Simulation summary

| formula | symmetry | case | functional | remark | result | lab value |
|---|---|---|---|---|---|---|
| ordered In0.5Ga0.5P0.5As0.5(100) surface | Pmn2_1, no. 31 | 4.1 Å film | SevenNet-l3i5+D3(BJ) (machine-learned potential) | - | surface energy 0.70 J/m2 | - |
| Li4AgCl5 | I4/mmm, no. 139 | - | HSE06 | - | calculated smallest direct gap 5.458 eV | - |
| PtNiGeSi(010) surface | P2_1/m, no. 11 | 7.2 Å film | r2SCAN | - | density of states within about 0.2 eV of the Fermi level 0.509 states/eV per atom | - |
| GaP(110) surface | - | 7.8 Å film | MS2 | - | calculated band gap 1.53 eV | bulk GaP (zincblende, F-43m): band gap = 2.25 eV (300 K) |
| Ni3Sn2Sb2(001) surface | C2/m, no. 12 | 10.2 Å film | r2SCAN | doubtful: it includes the strain energy of another functional's geometry | surface energy 0.71 J/m2 | - |
| NiSi2 | Fm-3m | (110) surface, 11.4 Å film | PET-OMat-S (machine-learned potential) | - | surface energy 1.10 J/m2 | - |
| 2H-CuGaO2(11-20) surface | - | 4.5 Å film | PBEsol | - | mean distance to the nearest neighbour 1.833 Å; distance between the film's outermost nuclei 3.040 Å; shortest distance between two atoms 1.807 Å | - |
| ordered Ta0.2Nb0.8N | P-6m2, no. 187 | - | LDA | - | density of states within about 0.4 eV of the Fermi level 0.156 states/eV per atom | - |
| W2MoCrC4 | Pmm2, no. 25 | - | r2SCAN | - | lattice constant a 2.881 Å; lattice constant b 5.569 Å; lattice constant c 4.964 Å | - |
| ordered AlP0.25As0.75 | R3m, no. 160 | tin at the aluminum position (Sn_Al) (site 1 of 4), under +3% of biaxial strain in the (0001) plane ({111} on the underlying cubic axes), 1 in 16 | PBEsol | - | lattice constant a 4.097 Å; lattice constant c 38.45 Å; mean distance from the doped site to its 4 nearest neighbours 2.620 Å; change in volume per atom 0.173 % | - |
| K2PtH4 | I4/mmm | Ca substituting for K, 1 in 8 | PBEsol | - | lattice constant a 5.528 Å; lattice constant c 7.700 Å; mean distance from the doped site to its 8 nearest neighbours 2.520 Å; change in volume per atom -4.374 % | - |
| orthorhombic BaTiO3 | - | neutral vacancy on the titanium sublattice (V_Ti), 30-atom cell, from the pure elements | PBEsol | - | formation energy 14.63 eV | - |
| ordered InP0.5As0.25Sb0.25 | Pmm2, no. 25 | - | LDA | - | volume 27.6 Å³/atom | - |
| MoP(10-10) surface | P6_3/mmc, no. 194 | 5.5 Å film | revPBE | doubtful: it includes the strain energy of another functional's geometry | surface energy 1.41 J/m2 | - |
| TiTaGe2Si2 | F222 | - | r2SCAN | - | density of states within about 0.2 eV of the Fermi level 0.267 states/eV per atom | - |
| TiO2 | - | (110)-oriented film, about 10 Å thick, with S for the outermost O | r2SCAN | - | work function 6.04 eV | - |
| PtGa4(110) surface | Ccce, no. 68 | 5.0 Å film | rev-vdW-DF2 | - | work function 4.54 eV | - |
| ordered CdSe0.25Te0.75 | Cm, no. 8 | - | PET-OMat-S+D3(BJ) (machine-learned potential) | - | formation energy -0.39 eV/atom | - |
| alpha-quartz GeO2(0001) surface | - | 7.5 Å film | PBE | doubtful: it includes the strain energy of another functional's geometry | surface energy 0.93 J/m2 | - |
| PtNiSi(11-20) surface | P3m1, no. 156 | 3.9 Å film | RPBE | - | density of states within about 0.2 eV of the Fermi level 0.601 states/eV per atom | - |
| MnP-type NiGe | - | - | PBE | - | formation energy -0.31 eV/atom | - |
| RuCoSi2 | P4/mmm, no. 123 | - | vdW-DF-cx | doubtful: it includes the strain energy of another functional's geometry | formation energy -0.51 eV/atom | - |
| TaNbN2 | Cmc21 | - | r2SCAN+SOC | doubtful: it includes the strain energy of another functional's geometry | formation energy -1.33 eV/atom | - |
| IrCoNiSi6(100) surface | Imm2, no. 44 | 5.7 Å film | PBEsol | - | mean distance to the nearest neighbour 2.304 Å; distance between the film's outermost nuclei 3.901 Å; shortest distance between two atoms 2.270 Å | - |